Compound & Symmetry & Theory & Remark & Density of states within about 0.2 eV of the Fermi level [states/eV per atom] \\
\hline
AuGaO$_{2}$ & P3m1, #156 & PBE & doubtful & 0.330 \\
CuInBi & I4mm, #107 & LDA & - & 0.424 \\